Calculated properties

HgHF (F-43m, cubic) by r2SCAN → electron effective mass 0.26 electron masses
Sr3SnI8 (P3m1, trigonal) by rev-vdW-DF2 → electron effective mass 0.43 electron masses